Pb$_{2}$WO$_{5}$ in C2/m
functional: r2SCAN meta-GGA
heat of formation: -1.90 eV/atom

LuAgSe2 in P212121, (001) surface, 13.4 Å film
functional: HSE06@PBE
electron affinity: 4.15 eV